Simulation summary

Q: What does r2SCAN, from the Fermi surface give for molybdenum manganese boride (Mo₂MnB₂) (P4/mbm, tetragonal)?
A: The mean plasma energy ħω_p is 3.23 eV.

Q: What does r2SCAN, from the Fermi surface give for intermetallic Zr₃Os (P4/mmm, tetragonal)?
A: The mean plasma energy ħω_p is 4.92 eV.

Task: estimate the PBEsol, from the Fermi surface result for intermetallic LaCdGa (P6₃mc, hexagonal).
Answer: mean plasma energy ħω_p 1.36 eV

Q: What does r2SCAN, from the Fermi surface give for iron nitride (Fe₃N) (C222₁, orthorhombic)?
A: The mean plasma energy ħω_p is 2.40 eV.